Calculations on the (111) surface of Ba2ZrNbO6 (Fm-3m) with r2SCAN yield a γ$_{surf}$ of 1.60 J/m^2.

With HSE06, we obtain for InGaTeO6 (P321) a cell volume per atom of 11.3 A^3/atom.

Calculations on a (110)-oriented surface of cubic Rh$_4$ZnAl$_3$ (#229) with r2SCAN yield a γ$_{surf}$ of 2.16 J/m^2.

Calculations on triclinic K$_3$As$_4$OBr$_2$Cl$_4$F$_7$ (#1) with HSE06 yield a static dielectric constant ε$_0$ of 9.8.

With r²SCAN+rVV10, we obtain for Mg3SbAs (P3m1) a ΔE$_f$ of -0.60 eV atom⁻¹.

With r2SCAN, we obtain for tetragonal Ru$_2$OsGa$_3$Al$_3$ (#129) a calculated electronic band gap of 0.00 eV.

With r²SCAN+U, we obtain for ZnMo2O4 (F-43m) (no spin) a crystal density of 6.82 g/cc.

Calculations on orthorhombic CrWMo$_2$S$_8$ (#63) with HSE06+D3 yield a crystal density of 5.73 g/cc and a decomposition energy ΔE$_d$ (compound minus competing phases) of 128 meV per atom.

Calculations on orthorhombic CaSeO$_3$ (#62) with r²SCAN+rVV10 yield a crystal density of 3.92 g/cc, a decomposition energy ΔE$_d$ (compound minus competing phases) of 25 meV per atom and an E$_{coh}$ per atom of 4.76 eV atom⁻¹.

With r2SCAN, we obtain for orthorhombic CaRu$_2$H$_6$ (#62) a cell volume per atom of 8.1 A^3/atom.

Calculations on Be2GeS4 (I-42m) with DD-r²SCANH with spin-orbit coupling yield an energy by which the lowest direct gap exceeds the band gap with the DD-r2SCANH functional of 0.78 eV.

Calculations on a (331)-oriented surface of cubic LiCoBeSi (#216) (without spin polarization) with r2SCAN yield a γ$_{surf}$ of 1.39 J/m^2.

Calculations on monoclinic Be$_2$GeSiN$_4$ (#7) with r2SCAN yield a cell volume per atom of 8.8 A^3/atom.

With r²SCAN, for the best-conducting or the mean polarisation, we obtain for B1 HfN a lowest plasmon energy (best-conducting or mean polarization) of 3.55 eV.

Calculations on orthorhombic TiGaSi (#63) with r2SCAN yield a cell volume per atom of 15.0 A^3/atom.

Calculations on orthorhombic Zn$_3$Ru$_8$Te$_{19}$ (#36) with r²SCAN+rVV10 with the gap of HSE06, with independent particles yield a k$_{film}$(365 nm) of 2.29 and a Re(ñ) of the film at 365 nm of 4.17.